We ran r2SCAN on FePd [P4/nmm] and found that its shear modulus is 50 GPa and its Young's modulus is 137 GPa.
We ran HSE06+D3 on Cs2LiGaAs2 [Pmma] and found that its net magnetic moment is 0.0 μB per atom.
We ran revTPSS on Al16GeSb15 [I-43m] and found that its density is 4.10 g/cm³ and its states at Fermi level is 0.21 per eV per atom.
When the (001) surface of MgAl2O4 [Imma] is calculated with r2SCAN, the surface energy is 1.6 J/m². Experimentally, MgAl2O4 (spinel, Fd-3m) has a mean surface energy of 1.8 J/m² (surface enthalpy, average over faces, derived indirectly, oxide melt solution calorimetry).
When RbZn4SbTe3O16 [P2/m] is calculated with PBEsol, the net magnetic moment is 0.0 μB per atom.
We ran r2SCAN+rVV10 on Rb2GdScO4 [Pnnm] and found that its largest atomic moment is 6.85 μB, its magnetisation is 0.00 T and its lead of parallel spins over the best other order is -2 meV per magnetic atom.
When LiVMoO6 [P21/m] is calculated with HSE06, the calculated band gap is 4.1 eV.
When the (31-1) surface plane of LiBi4S7 [C2/m] is calculated with r2SCAN+rVV10, the surface energy is 0.3 J/m².
When the (131) surface plane of Sc3Ti3C5 [Cm] is calculated with PBEsol, the surface energy is 1.6 J/m².
We ran r2SCAN on the (20-21) surface plane of Ba3GaN3 [P6_3/m] and found that its surface energy is 0.5 J/m².
We ran r2SCAN on the (001) surface plane of Ni11Pd6Au4 [C2/m] and found that its surface energy is 0.8 J/m².
When the (311) surface plane of Pt5Ga3 [Cmmm] is calculated with r2SCAN, the surface energy is 1.4 J/m².